C8H7F3O (P212121) | r2SCAN+rVV10 shifted to the HSE06 gap | onset of direct absorption at 1 per μm 5.51 eV | calculated onset above band gap 0.35 eV | onset of direct absorption at 10 per μm 5.51 eV | direct absorption at 589 nm 0.00 per μm | efficiency of an ideal solar cell 0.5 μm thick by direct absorption 0.0 %
triclinic C₁₈H₃₆Cl₄N₈O₆Pt (#2) | r2SCAN+rVV10 shifted to the HSE06 gap | onset of direct absorption at 1 per μm 3.46 eV | calculated onset above band gap 0.17 eV | onset of direct absorption at 10 per μm 4.37 eV | direct absorption at 589 nm 0.00 per μm | efficiency of an ideal solar cell 0.5 μm thick by direct absorption 0.8 %
monoclinic Y₄U₂O₁₁ (#5) | r2SCAN+U shifted to the HSE06 gap | onset of direct absorption at 1 per μm 3.17 eV | calculated onset above band gap 0.12 eV | onset of direct absorption at 10 per μm 4.84 eV | direct absorption at 589 nm 0.00 per μm | efficiency of an ideal solar cell 0.5 μm thick by direct absorption 2.9 %
triclinic C₁₁H₉BrN₂O₂ (#2) | r2SCAN+rVV10 shifted to the HSE06 gap | onset of direct absorption at 1 per μm 3.93 eV | calculated onset above band gap 0.02 eV | onset of direct absorption at 10 per μm 4.11 eV | direct absorption at 589 nm 0.00 per μm | efficiency of an ideal solar cell 0.5 μm thick by direct absorption 0.1 %
trigonal BaMnWO₆ (#149) | r2SCAN+U shifted to the HSE06 gap | onset of direct absorption at 1 per μm 3.75 eV | calculated onset above band gap 0.10 eV | onset of direct absorption at 10 per μm 4.09 eV | direct absorption at 589 nm 0.00 per μm | efficiency of an ideal solar cell 0.5 μm thick by direct absorption 0.4 %
monoclinic Li₂SrCdCl₆ (#15) | r2SCAN+rVV10 shifted to the HSE06 gap | onset of direct absorption at 1 per μm 5.61 eV | calculated onset above band gap 0.06 eV | onset of direct absorption at 10 per μm 6.28 eV | direct absorption at 589 nm 0.00 per μm | efficiency of an ideal solar cell 0.5 μm thick by direct absorption 0.0 %
monoclinic MgVSi₂O₆ (#15) | r2SCAN+U shifted to the HSE06 gap | onset of direct absorption at 1 per μm 4.80 eV | calculated onset above band gap 1.70 eV | onset of direct absorption at 10 per μm 5.62 eV | direct absorption at 589 nm 0.00 per μm | efficiency of an ideal solar cell 0.5 μm thick by direct absorption 0.2 %
monoclinic Na₃BiSiO₄(CO₃) (#11) | r2SCAN shifted to the HSE06 gap+SOC | onset of direct absorption at 1 per μm 3.96 eV | calculated onset above band gap 0.03 eV | onset of direct absorption at 10 per μm 4.11 eV | direct absorption at 589 nm 0.00 per μm | efficiency of an ideal solar cell 0.5 μm thick by direct absorption 0.0 %
orthorhombic CsCuBrCl (#63) | r2SCAN+rVV10 shifted to the HSE06 gap | onset of direct absorption at 1 per μm 3.45 eV | calculated onset above band gap 0.09 eV | onset of direct absorption at 10 per μm 4.72 eV | direct absorption at 589 nm 0.00 per μm | efficiency of an ideal solar cell 0.5 μm thick by direct absorption 1.5 %
triclinic C₈H₆ClF₃N₂O₄ (#2) | r2SCAN+rVV10 shifted to the HSE06 gap | onset of direct absorption at 1 per μm 4.25 eV | calculated onset above band gap 0.00 eV | onset of direct absorption at 10 per μm 4.28 eV | direct absorption at 589 nm 0.00 per μm | efficiency of an ideal solar cell 0.5 μm thick by direct absorption 0.0 %
ZnMn2(PO4)2·H2O (P21/c) | r2SCAN+U shifted to the HSE06 gap | onset of direct absorption at 1 per μm 6.10 eV | calculated onset above band gap 1.30 eV | onset of direct absorption at 10 per μm 7.35 eV | direct absorption at 589 nm 0.00 per μm | efficiency of an ideal solar cell 0.5 μm thick by direct absorption 0.0 %
Na2Y(CO3)F3 (Pbca) | r2SCAN shifted to the HSE06 gap | onset of direct absorption at 1 per μm 7.82 eV | calculated onset above band gap 0.45 eV | onset of direct absorption at 10 per μm 8.59 eV | direct absorption at 589 nm 0.00 per μm | efficiency of an ideal solar cell 0.5 μm thick by direct absorption 0.0 %
Li4CoFe3(PO4)4 (Pm) | r2SCAN+U shifted to the HSE06 gap | onset of direct absorption at 1 per μm 4.52 eV | calculated onset above band gap 1.11 eV | onset of direct absorption at 10 per μm 6.42 eV | direct absorption at 589 nm 0.00 per μm | efficiency of an ideal solar cell 0.5 μm thick by direct absorption 0.1 %
Na2ClF (P4/nmm) | r2SCAN shifted to the HSE06 gap | onset of direct absorption at 1 per μm 6.50 eV | calculated onset above band gap 0.03 eV | onset of direct absorption at 10 per μm 6.98 eV | direct absorption at 589 nm 0.00 per μm | efficiency of an ideal solar cell 0.5 μm thick by direct absorption 0.0 %
C26H31NO3 (P1) | r2SCAN+rVV10 shifted to the HSE06 gap | onset of direct absorption at 1 per μm 5.40 eV | calculated onset above band gap 0.15 eV | onset of direct absorption at 10 per μm 5.72 eV | direct absorption at 589 nm 0.00 per μm | efficiency of an ideal solar cell 0.5 μm thick by direct absorption 0.0 %
monoclinic C₁₅H₁₇BrN₂O₄ (#4) | r2SCAN+rVV10 shifted to the HSE06 gap | onset of direct absorption at 1 per μm 5.62 eV | calculated onset above band gap 0.06 eV | onset of direct absorption at 10 per μm 5.81 eV | direct absorption at 589 nm 0.00 per μm | efficiency of an ideal solar cell 0.5 μm thick by direct absorption 0.0 %
orthorhombic CsCeSiSe₄ (#19) | r2SCAN+rVV10 shifted to the HSE06 gap | onset of direct absorption at 1 per μm 3.17 eV | calculated onset above band gap 0.10 eV | onset of direct absorption at 10 per μm 5.11 eV | direct absorption at 589 nm 0.00 per μm | efficiency of an ideal solar cell 0.5 μm thick by direct absorption 1.2 %
monoclinic Cs₃CeNd₂S₆ (#12) | r2SCAN+rVV10 shifted to the HSE06 gap (remark: 4f levels left out) | onset of direct absorption at 1 per μm 3.18 eV | calculated onset above band gap 0.43 eV | onset of direct absorption at 10 per μm 5.12 eV | direct absorption at 589 nm 0.00 per μm | efficiency of an ideal solar cell 0.5 μm thick by direct absorption 3.3 %
Na2CrMoO4 (P2/m) | r2SCAN+U shifted to the HSE06 gap | onset of direct absorption at 1 per μm 3.22 eV | calculated onset above band gap 0.22 eV | onset of direct absorption at 10 per μm 3.54 eV | direct absorption at 589 nm 0.00 per μm | efficiency of an ideal solar cell 0.5 μm thick by direct absorption 2.9 %
trigonal NaTlCdCl₆ (#163) | r2SCAN+rVV10 shifted to the HSE06 gap | onset of direct absorption at 1 per μm 3.68 eV | calculated onset above band gap 0.08 eV | onset of direct absorption at 10 per μm 3.89 eV | direct absorption at 589 nm 0.00 per μm | efficiency of an ideal solar cell 0.5 μm thick by direct absorption 0.6 %
trigonal Cs₃Mg₂GeBr₉ (#164) | r2SCAN+rVV10 shifted to the HSE06 gap | onset of direct absorption at 1 per μm 3.93 eV | calculated onset above band gap 0.70 eV | onset of direct absorption at 10 per μm 3.98 eV | direct absorption at 589 nm 0.00 per μm | efficiency of an ideal solar cell 0.5 μm thick by direct absorption 0.1 %
monoclinic Fr₃NpF₇ (#8) | r2SCAN shifted to the HSE06 gap | onset of direct absorption at 1 per μm 7.02 eV | calculated onset above band gap 2.76 eV | onset of direct absorption at 10 per μm 7.59 eV | direct absorption at 589 nm 0.00 per μm | efficiency of an ideal solar cell 0.5 μm thick by direct absorption 0.0 %
tetragonal RbAuF₄ (#140) | r2SCAN shifted to the HSE06 gap | onset of direct absorption at 1 per μm 5.14 eV | calculated onset above band gap 0.43 eV | onset of direct absorption at 10 per μm 6.76 eV | direct absorption at 589 nm 0.00 per μm | efficiency of an ideal solar cell 0.5 μm thick by direct absorption 0.0 %
monoclinic BiMgS₂Cl (#12) | r2SCAN shifted to the HSE06 gap | onset of direct absorption at 1 per μm 3.32 eV | calculated onset above band gap 0.26 eV | onset of direct absorption at 10 per μm 3.56 eV | direct absorption at 589 nm 0.00 per μm | efficiency of an ideal solar cell 0.5 μm thick by direct absorption 1.9 %
triclinic C₁₈H₁₆BrN (#2) | r2SCAN+rVV10 shifted to the HSE06 gap | onset of direct absorption at 1 per μm 4.05 eV | calculated onset above band gap 0.11 eV | onset of direct absorption at 10 per μm 4.20 eV | direct absorption at 589 nm 0.00 per μm | efficiency of an ideal solar cell 0.5 μm thick by direct absorption 0.0 %
monoclinic BaP₃NO₁₁ (#14) | r2SCAN shifted to the HSE06 gap | onset of direct absorption at 1 per μm 5.01 eV | calculated onset above band gap 0.01 eV | onset of direct absorption at 10 per μm 5.34 eV | direct absorption at 589 nm 0.00 per μm | efficiency of an ideal solar cell 0.5 μm thick by direct absorption 0.0 %
monoclinic Cd₂FeI₆ (#12) | r2SCAN+U+rVV10 shifted to the HSE06 gap | onset of direct absorption at 1 per μm 3.19 eV | calculated onset above band gap 0.26 eV | onset of direct absorption at 10 per μm 3.84 eV | direct absorption at 589 nm 0.00 per μm | efficiency of an ideal solar cell 0.5 μm thick by direct absorption 2.8 %
BaSrS2 (P4/mmm) | r2SCAN+rVV10 shifted to the HSE06 gap | onset of direct absorption at 1 per μm 3.33 eV | calculated onset above band gap 0.11 eV | onset of direct absorption at 10 per μm 3.85 eV | direct absorption at 589 nm 0.00 per μm | efficiency of an ideal solar cell 0.5 μm thick by direct absorption 2.2 %
monoclinic Bi₃ZrNbO₉ (#4) | r2SCAN shifted to the HSE06 gap | onset of direct absorption at 1 per μm 4.31 eV | calculated onset above band gap 0.22 eV | onset of direct absorption at 10 per μm 4.86 eV | direct absorption at 589 nm 0.00 per μm | efficiency of an ideal solar cell 0.5 μm thick by direct absorption 0.0 %
monoclinic C₁₁H₁₂O₂S₂ (#4) | r2SCAN+rVV10 shifted to the HSE06 gap | onset of direct absorption at 1 per μm 3.72 eV | calculated onset above band gap 0.00 eV | onset of direct absorption at 10 per μm 3.83 eV | direct absorption at 589 nm 0.00 per μm | efficiency of an ideal solar cell 0.5 μm thick by direct absorption 0.5 %
In2HfF6 (P-3m1) | r2SCAN+rVV10 shifted to the HSE06 gap | onset of direct absorption at 1 per μm 4.50 eV | calculated onset above band gap 0.61 eV | onset of direct absorption at 10 per μm 4.60 eV | direct absorption at 589 nm 0.00 per μm | efficiency of an ideal solar cell 0.5 μm thick by direct absorption 0.0 %
orthorhombic K₂N₂SO₅ (#62) | r2SCAN shifted to the HSE06 gap | onset of direct absorption at 1 per μm 4.60 eV | calculated onset above band gap 0.01 eV | onset of direct absorption at 10 per μm 4.64 eV | direct absorption at 589 nm 0.00 per μm | efficiency of an ideal solar cell 0.5 μm thick by direct absorption 0.0 %